First-principles data

formula & symmetry & case & theory & remark & result \\
\hline
amorphous HfO$_{2}$ with 6.7 OH/nm² & - & reaction Ru(tmm)(CO)3 → Ru(tmm)(CO)2* + CO (Ru(tmm)(CO)3 = tricarbonyl(trimethylenemethane)ruthenium) at a full inhibitor layer of ethanol (bound by EtOH + OH* → C2H5O* + H2O; 5.9 per nm²), less one molecule per cell,, 1.19 nm² supercell, gas pressure 10 Pa & transition-state theory on HSE06-D3(BJ)//r2SCAN+rVV10 & not checked against measurements; one patch of a glass that a learned potential made; with estimated vibrations & Arrhenius activation energy of the reaction from the adsorbed state at 250 °C 2.46 eV; decadic logarithm of the rate coefficient in s⁻¹ for reaction out of the adsorbed state at 250 °C -10.5; log10 of the rate constant of the reverse reaction in s⁻¹ at 250 °C 11.2; −k$_{B}$ d ln k$_{des}$/d(1/T) of the gaseous product at 250 °C 0.33 eV; log10 of the rate coefficient for desorption of the gaseous product in s⁻¹ at 250 °C 10.7; log10 of the reactive sticking coefficient at 250 °C -23.2 \\
the fcc Ir(111) / C40 TaSi2(0001) junction & - & listed from the bottom up, matched at 3:1 surface cells, strained by up to 0.7%, close-packed rows parallel & RPBE & the same calculation in r2SCAN missed its lab check; an idealized interface & Ir/TaSi$_{2}$ work of adhesion, Ir lower and TaSi$_{2}$ upper 4.60 J/m2 \\
amorphous InGaZnO$_{4}$ quenched at 270 K/ps & - & metal with a share of the trapped electrons at an O vacancy (charge 0) & r2SCAN meta-GGA & such values missed their lab check, which had only other elements; a learned potential made the glass; some sites aren't minima in HSE06; some sites include a lasting rearrangement of the glass & ¹¹⁵In NMR quadrupolar coupling magnitude abs(C_Q), averaged over the 7 sites with 5 In–O bonds each 232 MHz \\
Si(001)-(2×1) with no spectator adsorbates around the reaction site & - & reaction GeH3* → GeH2* + H* (decomposition of an adsorbed fragment; the group's H moves to a surface Si atom that is three or more bonds from its site, and its Ge atom bonds to a surface Si atom that is two bonds from its site) at the two atoms of one dimer (Ge-GeH3 and Ge-H), in-plane supercell area 2.36 nm² & transition-state theory on RPBE//r2SCAN+rVV10 & r2SCAN+rVV10 missed its lab check on barriers; a bare dimer is flat rather than buckled in some state; a lower path may exist; a spin crossing wasn't calculated; a structure isn't fully relaxed & log10 of the rate constant in s⁻¹ at 400 °C 7.6; log10 of the rate constant in s⁻¹ at 600 °C 8.8; log10 of the rate constant in s⁻¹ at 800 °C 9.5; log10 of the rate constant in s⁻¹ at 1000 °C 10.0 \\
XeF2 adsorbed on Si(110), with one H on each top Si atom & - & coverage 0.80 per nm², intact & HSE06-D3//r2SCAN+rVV10 & not checked against measurements; at best metastable, as a reacted form is lower in r2SCAN+rVV10 & adsorption energy E$_{ads}$ (negative = exothermic) -0.25 eV \\
gas-phase dissociative ionization e⁻ + WF5(NEt2) → WF5 + NEt2⁺ (rearranged) + 2 e⁻ & - & - & r2SCAN-D4//ωB97X-D3(BJ) & not checked against measurements & thermochemical threshold E$_{th}$(0 K) 8.53 eV \\
amorphous multicomponent oxide with In, Ga and Zn cations in a mole ratio of 1:1:4 & - & O atom (bonded to 1 Ga and 3 Zn; 2.85 Å from the defect) at an O vacancy (charge +2; the missing O was bonded to 1 In and 3 Zn; nearest metals Zn at 2.0 Å, Zn at 2.3 Å, In at 2.4 Å, Zn at 2.6 Å and Zn at 3.3 Å) & LAK on r2SCAN geometries & such values missed their lab check; a learned potential made the glass & NQCC C_Q for ¹⁷O -2.32 MHz \\
W native oxide, modeled as a-WO$_{3}$ with 4.1 OH/nm² & - & reaction O-H* + HfCpCl3 → O-Hf(C5H5)Cl2* + HCl (HfCpCl3 = trichloro(cyclopentadienyl)hafnium), in-plane cell area 1.46 nm² & optB88-vdW//r2SCAN+rVV10 & r2SCAN+rVV10 missed its lab check on barriers; a lower path may exist; one patch of a glass that a learned potential made & transition-state energy relative to the adsorbed state 0.65 eV; transition-state energy referenced to the reactants at infinite separation -0.63 eV \\
gaseous tris(trimethylsilyl)antimony (Sb(SiMe3)3) & - & Si atom (bonded to 3 C and Sb; one of 3 alike), molecule in vacuo & r2SCAN on r2SCAN+rVV10 geometries & - & initial-state Bader charge of Si (no core hole) 2.21 e; Si Bader charge (core-hole state, incl. hole charge) 1.22 e \\
iPrCpH adsorbed on α-cristobalite SiO2(101) with 4.9 single silanols per nm² & - & associative (non-dissociative) adsorption at 0.61 nm⁻² & HSE06-D3//r2SCAN+rVV10 & the same calculation in r2SCAN+rVV10 missed its lab check & adsorption energy E$_{ads}$ (negative = exothermic) -0.83 eV \\
tetragonal HfSiO$_{4}$ & I4$_{1}$/amd & tantalum replacing hafnium (Ta$_{\mathrm{Hf}}$) & r2SCAN meta-GGA & - & tantalum Bader net charge at a total defect charge of +1 3.13 e; tantalum Bader net charge at a total defect charge of 0 2.70 e; tantalum Bader net charge at a total defect charge of -1 2.21 e \\
CH$_{2}$C(ads) → CH$_{2}$(ads) + C(ads) on Si-terminated NbSi$_{2}$(10$\bar{1}$2) & - & - & r2SCAN+rVV10//rev-vdW-DF2 & not checked against measurements & reaction energy with each species adsorbed separately 0.36 eV \\